At the DFT-r2SCAN level, the Cu_In defect in B2 InRh (1/16 substitution) shows a unit cell dimension a of 3.189 Å, an average distance from the dopant site to its 8 nearest neighbors of 2.754 Å and an atomic volume change ΔΩ/Ω_0 of -1.430 %.

According to DFT-r2SCAN, the Sr_K defect in perovskite NiKF₃ [Pm3̄m, #221] (1/6 substitution) has a unit cell dimension a of 4.022 Å, an average distance from the dopant site to its 12 nearest neighbors of 2.741 Å and an atomic volume change ΔΩ/Ω_0 of 2.141 %.

According to DFT-r2SCAN, the Si_Sb defect (site 1 of 2) in orthorhombic RbFrSb₃ [Fmmm, #69] (1/18 substitution) has a unit cell dimension a of 9.616 Å, a b of 11.10 Å, a unit-cell edge length c of 17.94 Å, an average distance from the dopant site to its 2 nearest neighbors of 2.526 Å and an atomic volume change ΔΩ/Ω_0 of -0.732 %.

At the DFT-r2SCAN level, B substituting for Ge (site 2 of 2) in Ag4CdGe2S7 [Cc] (1 in 4) shows a unit cell dimension a of 17.26 Å, a b of 6.727 Å, a unit-cell edge length c of 10.51 Å, an average distance from the dopant site to its 4 nearest neighbors of 1.947 Å and an atomic volume change ΔΩ/Ω_0 of -4.110 %.

At the DFT-r2SCAN level, the Mn_Ta defect in orthorhombic CoRuTaTi [Pmmm, #47] (1/8 substitution) shows a unit cell dimension a of 3.065 Å, a b of 4.327 Å, a unit-cell edge length c of 4.372 Å, an average distance from the dopant site to its 8 nearest neighbors of 2.673 Å and an atomic volume change ΔΩ/Ω_0 of -0.931 %.

According to DFT-r2SCAN, Ce substituting for Ba in Ba2CuO3 [Immm] (1 in 10) has a unit cell dimension a of 3.686 Å, a b of 4.089 Å, a unit-cell edge length c of 13.43 Å, an average distance from the dopant site to its 7 nearest neighbors of 2.424 Å and an atomic volume change ΔΩ/Ω_0 of -0.886 %.

At the DFT-r2SCAN level, the Au_Pd defect in orthorhombic NiPdPtSc [Pmmm, #47] (1/8 substitution) shows a unit cell dimension a of 3.797 Å, a b of 3.945 Å, a unit-cell edge length c of 3.944 Å, an average distance from the dopant site to its 12 nearest neighbors of 2.775 Å and an atomic volume change ΔΩ/Ω_0 of 0.483 %.

According to DFT-r2SCAN, orthorhombic SnPd₂Ca [Pmmn, #59] has a unit cell dimension a of 4.602 Å, a b of 6.920 Å, a unit-cell edge length c of 5.359 Å, a ρ of 7.232 g/cc, an avg. NN distance r_NN of 2.769 Å and a shortest interatomic distance of 2.710 Å.

At the r2SCAN+D3(BJ) level, Te substituting for S (next to 2 Sn and 1 Ta) in TaSn3S4Se4 [P2/m] (1 in 8) shows a unit cell dimension a of 6.585 Å, a b of 3.707 Å, a unit-cell edge length c of 12.27 Å, an average distance from the dopant site to its 3 nearest neighbors of 2.857 Å and an atomic volume change ΔΩ/Ω_0 of 3.027 %.

According to DFT-r2SCAN, triclinic InPtF₆ [P1̄, #2] has a unit cell dimension a of 5.053 Å, a b of 5.128 Å and a unit-cell edge length c of 5.616 Å.

At the DFT-HSE06 level, the As_Sb defect (site 1 of 3) in monoclinic Al₂PSb [Cm, #8] (5.56% As doping) shows a unit cell dimension a of 13.59 Å, a b of 4.100 Å, a unit-cell edge length c of 11.60 Å, an average distance from the dopant site to its 4 nearest neighbors of 2.471 Å and an atomic volume change ΔΩ/Ω_0 of -0.679 %.

At the DFT-PBEsol level, the Ge_Ga defect (site 1 of 2) in tetragonal Ga₄ZnMn₅ [P4/mmm, #123] (5% Ge doping) shows a unit cell dimension a of 2.676 Å, a unit-cell edge length c of 17.75 Å, an average distance from the dopant site to its 12 nearest neighbors of 2.624 Å and an atomic volume change ΔΩ/Ω_0 of 0.130 %.

At the DFT-r2SCAN level, Al substituting for Sn in Cd3SnSe4 [I-42m] (1 in 4) shows a unit cell dimension a of 6.242 Å, a unit-cell edge length c of 12.45 Å, an average distance from the dopant site to its 4 nearest neighbors of 2.468 Å and an atomic volume change ΔΩ/Ω_0 of -2.314 %.

According to DFT-r2SCAN, W substituting for Sn in rock-salt SnSe [Fm-3m] (1 in 16) has a unit cell dimension a of 5.987 Å, an average distance from the dopant site to its 6 nearest neighbors of 2.688 Å and an atomic volume change ΔΩ/Ω_0 of -1.734 %.

At the DFT-r2SCAN level, the S_O defect (next to 6 Ca) in tetragonal MgCa₃O₄ [P4/mmm, #123] (1/16 substitution) shows a unit cell dimension a of 3.435 Å, a unit-cell edge length c of 9.356 Å, an average distance from the dopant site to its 6 nearest neighbors of 2.573 Å and an atomic volume change ΔΩ/Ω_0 of 6.861 %.

According to DFT-r2SCAN, Zn substituting for Fe in WFeCo2 [P4/mmm] (1 in 8) has a unit cell dimension a of 3.557 Å, a unit-cell edge length c of 3.599 Å, an average distance from the dopant site to its 12 nearest neighbors of 2.563 Å and an atomic volume change ΔΩ/Ω_0 of 0.877 %.

According to DFT-PBEsol, monoclinic BiMnS₂ [C2/m, #12] has a unit cell dimension a of 5.800 Å, a b of 3.349 Å, a unit-cell edge length c of 8.360 Å, a ρ of 6.897 g/cc, an avg. NN distance r_NN of 2.430 Å and a mean interatomic distance between manganese and its 6 nearest neighbouring atoms of 2.300 Å.

According to DFT-r2SCAN, Ge substituting for As (next to 2 B) in InGaBAs3 [Imm2] (1 in 15) has a unit cell dimension a of 3.790 Å, a b of 3.854 Å, a unit-cell edge length c of 17.36 Å, an average distance from the dopant site to its 2 nearest neighbors of 2.181 Å and an atomic volume change ΔΩ/Ω_0 of -0.265 %.

According to DFT-r2SCAN, the Y_Sc defect (next to 12 Ga) in orthorhombic Ga₉Cu₂Sc₃ [Immm, #71] (16.7% Y doping) has a unit cell dimension a of 4.022 Å, a b of 9.794 Å, a unit-cell edge length c of 11.83 Å, an average distance from the dopant site to its 12 nearest neighbors of 3.105 Å and an atomic volume change ΔΩ/Ω_0 of 1.482 %.

At the DFT-r2SCAN level, the Zn_Ga defect in orthorhombic GaAu₃Sr₂ [Pmm2, #25] (1/4 substitution) shows a unit cell dimension a of 4.056 Å, a b of 4.627 Å, a unit-cell edge length c of 8.076 Å, an average distance from the dopant site to its 3 nearest neighbors of 2.580 Å and an atomic volume change ΔΩ/Ω_0 of 0.189 %.

At the DFT-r2SCAN level, the Cd_Ag defect in tetragonal AgY₄La [P4/mmm, #123] (1/4 substitution) shows a unit cell dimension a of 3.637 Å, a unit-cell edge length c of 14.12 Å, an average distance from the dopant site to its 8 nearest neighbors of 3.189 Å and an atomic volume change ΔΩ/Ω_0 of 0.585 %.

At the DFT-r2SCAN level, the Ti_Bi defect in tetragonal Bi₂CaO₆ [P4₂/mnm, #136] (1/8 substitution) shows a unit cell dimension a of 4.993 Å, a unit-cell edge length c of 10.01 Å, an average distance from the dopant site to its 6 nearest neighbors of 1.989 Å and an atomic volume change ΔΩ/Ω_0 of -1.759 %.

According to DFT-r2SCAN, the P_S defect in monoclinic CuY₆Se₃S₂ [C2/m, #12] (1/8 substitution) has a unit cell dimension a of 6.954 Å, a b of 12.04 Å, a unit-cell edge length c of 7.018 Å, an average distance from the dopant site to its 6 nearest neighbors of 2.779 Å and an atomic volume change ΔΩ/Ω_0 of 0.248 %.

According to r2SCAN+D3(BJ), the Ti_Pt defect in 1T-PtSe₂ (1/9 substitution) has a unit cell dimension a of 3.681 Å, a unit-cell edge length c of 5.550 Å, an average distance from the dopant site to its 6 nearest neighbors of 2.569 Å and an atomic volume change ΔΩ/Ω_0 of 3.413 %.